At the DFT-r2SCAN level, interstitial Cr in HfZrO4 in P-1 (an ordered alloy) (remark: this charge state isn't settled) shows a Cr–O nearest-neighbour bond length for charge 0 of 2.00 angstrom and a Cr–O nearest-neighbour bond length for charge -1 of 2.00 angstrom.